optB86b-vdW on r2SCAN geometries predicts that Be dissolved in V2N (P-31m) (chemical potentials bounded by the elemental phases or spontaneous vacancy formation, competing compounds not considered) (remark: not checked against measurements) has an equilibrium activation energy for diffusion by the interstitial mechanism, relative to its most stable site (V-rich limit) of 2.65 eV and an equilibrium activation energy for diffusion by the interstitial mechanism, relative to its most stable site (N-rich limit) of 4.05 eV.
RPBE on r2SCAN geometries predicts that In dissolved in TiSi2 (Cmcm) (chemical potentials bounded by the elemental phases or spontaneous vacancy formation, competing compounds not considered) (remark: not checked against measurements; a lower, disordered structure isn't counted; this route is in doubt) has an equilibrium activation energy for diffusion by the interstitial mechanism, relative to its most stable site (Ti-rich limit) of 6.79 eV and an equilibrium activation energy for diffusion by the interstitial mechanism, relative to its most stable site (Si-rich limit) of 6.10 eV.